Computed values

[MACE-MPA-0+D3(BJ) (machine-learned potential)] O1-NiO2 (P-3m1), +2.4% shear strain between [1-100] and [0001] (remark: doubtful: it relaxed to a cell whose proportions differ from the given one's by over 8%; without LO-TO splitting): highest optical phonon frequency at Γ = 609 1/cm
[rVV10] CaBi2O4 (R-3m): direction-averaged hole mass m_h (harmonic mean) = 1.383 mₑ, elastic constant C11 = 123.3 GPa, elastic constant C12 = 101.9 GPa, elastic constant C13 = 25.84 GPa, elastic constant C33 = 53.86 GPa
[PBEsol+SOC] Ba2CuNiO4 (C2/m): maximum spin magnetic moment on a single atom = 0.464 μ_B, maximum on-site orbital magnetic moment (absolute value) = 0.017 μ_B
[LAK] Cr3Mo2WB6 (#5), cell parameters taken from Ta3Mo2WB6: density of states within about 0.4 eV of the Fermi energy = 0.626 states/eV per atom
[r2SCAN meta-GGA] Si5C (#156), cell parameters taken from Ge5C: density of states within about 0.2 eV of the Fermi energy = 0.050 states/eV per atom
[DFT-LDA] LaMnPb (#129) (remark: not the ground state): total magnetic moment per atom = 1.2 μB/atom
[r2SCAN meta-GGA] HfAl2 (#191): lowest optical-branch frequency at the BZ center (negative for an imaginary mode) = 154.4 1/cm
[DFT (PBEsol)] RbBa2O6At (R-3): volume = 18 Å3/atom